When Sr2DyRuO6 (P21/c) is calculated with r2SCAN meta-GGA, the percent change in lattice parameter a per 1% change in volume is 0.31, the axial strain εb (%) at a volume strain of 1% is 0.35 and the linear strain along c (%) per 1% increase in volume is 0.32.
When NiSi3Sr (I4mm) is calculated with r2SCAN meta-GGA, the percent change in lattice parameter a per 1% change in volume is 0.35 and the linear strain along c (%) per 1% increase in volume is 0.29.
We ran r2SCAN+U on O3VZn (Cmcm) and found that its percent change in lattice parameter a per 1% change in volume is 0.39, its axial strain εb (%) at a volume strain of 1% is 0.26 and its linear strain along c (%) per 1% increase in volume is 0.35.
We ran r2SCAN meta-GGA on Fe2W Laves phase and found that its percent change in lattice parameter a per 1% change in volume is 0.33 and its linear strain along c (%) per 1% increase in volume is 0.33.
We ran r2SCAN meta-GGA on Ru2Si (Pnma) and found that its percent change in lattice parameter a per 1% change in volume is 0.44, its axial strain εb (%) at a volume strain of 1% is 0.29 and its linear strain along c (%) per 1% increase in volume is 0.27.
When Gd6NiTe2 (P-62m) is calculated with r2SCAN+rVV10, the percent change in lattice parameter a per 1% change in volume is 0.29 and the linear strain along c (%) per 1% increase in volume is 0.42.
We ran r2SCAN+rVV10 on In2SbP (I-42d) and found that its percent change in lattice parameter a per 1% change in volume is 0.33 and its linear strain along c (%) per 1% increase in volume is 0.33.
We ran r2SCAN meta-GGA on MnC4N6 (manganese dicyanamide) (P4_2/mnm) and found that its percent change in lattice parameter a per 1% change in volume is 0.58 and its linear strain along c (%) per 1% increase in volume is -0.15.
When Chevrel-phase Mo3Te4 is calculated with r2SCAN meta-GGA, the percent change in lattice parameter a per 1% change in volume is 0.32 and the linear strain along c (%) per 1% increase in volume is 0.36.
We ran r2SCAN meta-GGA on EuCuAs (P63/mmc) and found that its percent change in lattice parameter a per 1% change in volume is 0.24 and its linear strain along c (%) per 1% increase in volume is 0.53.
When beta-molybdenum monoboride (Cmcm) is calculated with r2SCAN meta-GGA, the percent change in lattice parameter a per 1% change in volume is 0.35, the axial strain εb (%) at a volume strain of 1% is 0.33 and the linear strain along c (%) per 1% increase in volume is 0.32.
When Ag2CdSnSe3S (Cm) is calculated with r2SCAN+rVV10, the percent change in lattice parameter a per 1% change in volume is 0.37, the axial strain εb (%) at a volume strain of 1% is 0.34 and the linear strain along c (%) per 1% increase in volume is 0.34.
When ordered Hf0.25Ti0.75N (Cmmm) is calculated with r2SCAN meta-GGA, the percent change in lattice parameter a per 1% change in volume is 0.33, the axial strain εb (%) at a volume strain of 1% is 0.32 and the linear strain along c (%) per 1% increase in volume is 0.34.
We ran r2SCAN meta-GGA on FeNi2Se4 (C2/m) and found that its percent change in lattice parameter a per 1% change in volume is 0.47, its axial strain εb (%) at a volume strain of 1% is 0.25 and its linear strain along c (%) per 1% increase in volume is 0.24.
We ran r2SCAN meta-GGA on Ba2Gd2O5 (P4mm) and found that its percent change in lattice parameter a per 1% change in volume is 0.17 and its linear strain along c (%) per 1% increase in volume is 0.66.
We ran r2SCAN meta-GGA on rutile-type ruthenium dioxide and found that its percent change in lattice parameter a per 1% change in volume is 0.41 and its linear strain along c (%) per 1% increase in volume is 0.18.
When Ni2In-type AlZr2 is calculated with r2SCAN meta-GGA, the percent change in lattice parameter a per 1% change in volume is 0.31 and the linear strain along c (%) per 1% increase in volume is 0.37.
When orthorhombic antimony selenide (Pnma) is calculated with r2SCAN+rVV10, the percent change in lattice parameter a per 1% change in volume is 0.61, the axial strain εb (%) at a volume strain of 1% is 0.08 and the linear strain along c (%) per 1% increase in volume is 0.30.
We ran r2SCAN+rVV10 on AgBiSr (P6_3/mmc) and found that its percent change in lattice parameter a per 1% change in volume is 0.18 and its linear strain along c (%) per 1% increase in volume is 0.64.
We ran r2SCAN+rVV10 on γ-indium(III) selenide and found that its percent change in lattice parameter a per 1% change in volume is 0.28 and its linear strain along c (%) per 1% increase in volume is 0.43.
We ran r2SCAN meta-GGA on La10O3Si8 (P6/mmm) and found that its percent change in lattice parameter a per 1% change in volume is 0.39 and its linear strain along c (%) per 1% increase in volume is 0.22.
When ZrMn2 (P63/mmc) is calculated with r2SCAN meta-GGA, the percent change in lattice parameter a per 1% change in volume is 0.33 and the linear strain along c (%) per 1% increase in volume is 0.33.
We ran r2SCAN meta-GGA on F2La2OSe (R-3m) and found that its percent change in lattice parameter a per 1% change in volume is 0.31 and its linear strain along c (%) per 1% increase in volume is 0.39.
When B2Rh2Sr (Fddd) is calculated with r2SCAN meta-GGA, the percent change in lattice parameter a per 1% change in volume is 0.39, the axial strain εb (%) at a volume strain of 1% is 0.28 and the linear strain along c (%) per 1% increase in volume is 0.33.
When LaPdTl (P-62m) is calculated with r2SCAN meta-GGA, the percent change in lattice parameter a per 1% change in volume is 0.31 and the linear strain along c (%) per 1% increase in volume is 0.38.
When CrF6Sr (C2/m) is calculated with r2SCAN+U, the percent change in lattice parameter a per 1% change in volume is 0.28, the axial strain εb (%) at a volume strain of 1% is 0.42 and the linear strain along c (%) per 1% increase in volume is 0.29.
When Cu2HgSSe3Si (Cm) is calculated with r2SCAN meta-GGA, the percent change in lattice parameter a per 1% change in volume is 0.33, the axial strain εb (%) at a volume strain of 1% is 0.29 and the linear strain along c (%) per 1% increase in volume is 0.35.
When Zr3Al4C6 (R-3m) is calculated with r2SCAN meta-GGA, the percent change in lattice parameter a per 1% change in volume is 0.32 and the linear strain along c (%) per 1% increase in volume is 0.35.
We ran r2SCAN meta-GGA on ZrAl3-type InPd3 and found that its percent change in lattice parameter a per 1% change in volume is 0.36 and its linear strain along c (%) per 1% increase in volume is 0.29.
We ran r2SCAN+rVV10 on Ag2SnTe4Zn (I-42m) and found that its percent change in lattice parameter a per 1% change in volume is 0.36 and its linear strain along c (%) per 1% increase in volume is 0.28.
When B2Fe2Ho (I4/mmm) is calculated with r2SCAN meta-GGA, the percent change in lattice parameter a per 1% change in volume is 0.13 and the linear strain along c (%) per 1% increase in volume is 0.73.
We ran r2SCAN meta-GGA on Mg3Ti2O7 (Cmc21) and found that its percent change in lattice parameter a per 1% change in volume is 0.33, its axial strain εb (%) at a volume strain of 1% is 0.38 and its linear strain along c (%) per 1% increase in volume is 0.29.